DFT results

With a collision-limit estimate on CCSD(T)//PBE0-D3(BJ), we obtain for the gas-phase reaction Hf(nBu)Cl3 → HfCl3 + nBu (remark: not checked against measurements) a log10 of an upper bound on the high-pressure rate constant in s⁻¹ (200 °C) of -14.4, a log10 of an upper bound on the high-pressure rate constant in s⁻¹ (300 °C) of -8.5 and a log10 of an upper bound on the high-pressure rate constant in s⁻¹ (400 °C) of -4.3.
Calculations on the gas-phase reaction Se(nPr)Cl → SeCl + nPr with a collision-limit estimate on ωB97M-V//PBE0-D3(BJ) (remark: not checked against measurements) yield a log10 of an upper bound on the high-pressure rate constant in s⁻¹ (200 °C) of -9.5, a log10 of an upper bound on the high-pressure rate constant in s⁻¹ (300 °C) of -4.5 and a log10 of an upper bound on the high-pressure rate constant in s⁻¹ (400 °C) of -1.1.
Calculations on the gas-phase reaction Ti(C5Me5)(OMe)3 → Ti(C5Me5)(OMe)2 + OMe with a collision-limit estimate on ωB97M(2)//PBE0-D3(BJ) (remark: not checked against measurements) yield a log10 of an upper bound on the high-pressure rate constant in s⁻¹ (200 °C) of -21.1, a log10 of an upper bound on the high-pressure rate constant in s⁻¹ (300 °C) of -14.0 and a log10 of an upper bound on the high-pressure rate constant in s⁻¹ (400 °C) of -9.1.
Calculations on the gas-phase reaction CoBr3 → CoBr2 + Br with a collision-limit estimate on ωB97M-V//PBE0-D3(BJ) (remark: not checked against measurements; unsure, as CCSD(T) disagrees) yield a log10 of an upper bound on the high-pressure rate constant in s⁻¹ (200 °C) of 5.2, a log10 of an upper bound on the high-pressure rate constant in s⁻¹ (300 °C) of 7.0 and a log10 of an upper bound on the high-pressure rate constant in s⁻¹ (400 °C) of 8.3.
With a collision-limit estimate on ωB97M-V//PBE0-D3(BJ), we obtain for the gas-phase reaction TaCl4 → TaCl3 + Cl (remark: not checked against measurements; spin-contaminated; a ground state's spin is unsure) a log10 of an upper bound on the high-pressure rate constant in s⁻¹ (200 °C) of -29.7, a log10 of an upper bound on the high-pressure rate constant in s⁻¹ (300 °C) of -21.7 and a log10 of an upper bound on the high-pressure rate constant in s⁻¹ (400 °C) of -16.1.
Calculations on the gas-phase reaction In(OSiMe3)3 → In(OSiMe3)2 + OSiMe3 with a collision-limit estimate on r²SCAN-D4//PBE0-D3(BJ) (remark: not checked against measurements) yield a log10 of an upper bound on the high-pressure rate constant in s⁻¹ (200 °C) of -17.1, a log10 of an upper bound on the high-pressure rate constant in s⁻¹ (300 °C) of -10.4 and a log10 of an upper bound on the high-pressure rate constant in s⁻¹ (400 °C) of -5.7.
Calculations on the gas-phase reaction SnCl3(NEtMe) → SnCl2(NEtMe) + Cl with a collision-limit estimate on ωB97M(2)//PBE0-D3(BJ) (remark: not checked against measurements) yield a log10 of an upper bound on the high-pressure rate constant in s⁻¹ (200 °C) of -18.9, a log10 of an upper bound on the high-pressure rate constant in s⁻¹ (300 °C) of -12.5 and a log10 of an upper bound on the high-pressure rate constant in s⁻¹ (400 °C) of -8.1.
With a collision-limit estimate on ωB97M(2)//PBE0-D3(BJ), we obtain for the gas-phase reaction CI3 → CI2 + I (remark: not checked against measurements) a log10 of an upper bound on the high-pressure rate constant in s⁻¹ (200 °C) of -4.9, a log10 of an upper bound on the high-pressure rate constant in s⁻¹ (300 °C) of -1.2 and a log10 of an upper bound on the high-pressure rate constant in s⁻¹ (400 °C) of 1.4.
With a collision-limit estimate on r²SCAN-D4//PBE0-D3(BJ), we obtain for the gas-phase reaction As(NiPr2)3 → As(NiPr2)2 + NiPr2 (remark: not checked against measurements) a log10 of an upper bound on the high-pressure rate constant in s⁻¹ (200 °C) of 4.1, a log10 of an upper bound on the high-pressure rate constant in s⁻¹ (300 °C) of 7.2 and a log10 of an upper bound on the high-pressure rate constant in s⁻¹ (400 °C) of 9.4.
Calculations on the gas-phase reaction HfF(OMe)3 → HfF(OMe)2 + OMe with a collision-limit estimate on ωB97M(2)//PBE0-D3(BJ) (remark: not checked against measurements) yield a log10 of an upper bound on the high-pressure rate constant in s⁻¹ (200 °C) of -34.2, a log10 of an upper bound on the high-pressure rate constant in s⁻¹ (300 °C) of -24.6 and a log10 of an upper bound on the high-pressure rate constant in s⁻¹ (400 °C) of -17.9.
With a collision-limit estimate on r²SCAN-D4//PBE0-D3(BJ), we obtain for the gas-phase reaction SH → S + H (remark: not checked against measurements) a log10 of an upper bound on the high-pressure rate constant in s⁻¹ (200 °C) of -24.5, a log10 of an upper bound on the high-pressure rate constant in s⁻¹ (300 °C) of -17.5 and a log10 of an upper bound on the high-pressure rate constant in s⁻¹ (400 °C) of -12.7.
With a collision-limit estimate on CCSD(T)//PBE0-D3(BJ), we obtain for the gas-phase reaction IrCp(CO)(PMe3) → IrCp(CO) + PMe3 (remark: not checked against measurements; a ground state's spin is unsure) a log10 of an upper bound on the high-pressure rate constant in s⁻¹ (200 °C) of -15.0, a log10 of an upper bound on the high-pressure rate constant in s⁻¹ (300 °C) of -9.0 and a log10 of an upper bound on the high-pressure rate constant in s⁻¹ (400 °C) of -4.8.